{"compound": "Co", "space_group": "P63/mmc", "system": "cleavage through a sheet of Y on Co sites in the (0001) plane, 4.78 Y per nm² or 1 per 4 primitive cells of the plane, neutral cell, cut between atomic planes 1.98 Å apart", "method": "r2SCAN on rescaled PBEsol geometries", "remark": "not checked against measurements", "change in rigid work of separation per Y atom relative to the pure crystal [eV]": -0.82, "rigid-block cohesive strength estimated at the separation of maximum traction in PBEsol [GPa]": 26.7, "relative change in peak traction with respect to the pure crystal, estimated at the PBEsol peak opening [%]": -23.2}